Simulation summary

Within DD-RSH-CAM, Ir on Nb's site in B-Nb2O5 (C2/c) is found to have a distance between Ir and its nearest neighbor O in the 0 charge state of 1.76 Å, an off-centre displacement of the Ir atom at charge 0 of 0.20 Å, a distance between Ir and its nearest neighbor O in the -1 charge state of 1.89 Å, an off-centre displacement of the Ir atom at charge -1 of 0.21 Å, a distance between Ir and its nearest neighbor O in the -2 charge state of 1.96 Å and an off-centre displacement of the Ir atom at charge -2 of 0.24 Å.